Simulation summary

Pt in Fm-3m, S migration by the interstitial mechanism by DFT-r2SCAN (remark: not checked against measurements; run without spin, though r2SCAN would give the crystal moments; the small cell strains the interstitial, raising its energy; the small cell strains the saddle, raising its energy) -> migration barrier for diffusion in three dimensions (without zero-point energy) 0.96 eV, migration barrier for diffusion in three dimensions (with zero-point energy) 0.93 eV
Ti<sub>2</sub>N in No. 136, S<sub>i</sub> migration, at the energy minimum S displaces one N atom and sits on its lattice site by DFT-r2SCAN (remark: not checked against measurements; the lowest interstitial has a host atom off its site, which may take a high barrier to reach; in the undisturbed crystal it would dissolve less, bind to vacancies more strongly and perhaps move faster; reaching this path from the most stable site may cost more) -> migration barrier for diffusion in three dimensions (without zero-point energy) 2.83 eV, migration barrier for diffusion in three dimensions (with zero-point energy) 2.81 eV
ZrSi<sub>2</sub> in No. 63, Cl<sub>i</sub> migration, at the energy minimum Cl displaces one Si atom and sits on its lattice site by r2SCAN+rVV10 on rescaled r2SCAN geometries (remark: not checked against measurements; reaching this path from the most stable site may cost more) -> migration barrier for diffusion in three dimensions (without zero-point energy) 2.50 eV, migration barrier for diffusion in three dimensions (with zero-point energy from r2SCAN) 2.51 eV
RhSi in No. 62, P<sub>i</sub> migration, at the energy minimum P displaces one Si atom and sits on its lattice site by DFT-r2SCAN (remark: not checked against measurements; the lowest interstitial has a host atom off its site, which may take a high barrier to reach; in the undisturbed crystal it would dissolve less, bind to vacancies more strongly and perhaps move faster; one hop wasn't confirmed by a DFT saddle, so a barrier may be higher; reaching this path from the most stable site may cost more) -> migration barrier for diffusion in three dimensions (without zero-point energy) 1.34 eV, migration barrier for diffusion in three dimensions (with zero-point energy) 1.34 eV